Simulation summary

pyrite-type rhodium ditelluride by MACE-MPA-0 (machine-learned potential) -> E$_f$ -0.5 eV atom⁻¹